| Formula | Space group | Method | Remark | Alloy formation enthalpy from the P3m1 parent compounds Ga4Te2SeS and Al4Te2SeS [meV per atom] |
|---|---|---|---|---|
| Al2Ga2Te2SeS | P3m1 | HSEsol | doubtful: it includes the strain energy of another functional's geometry | 30.79 |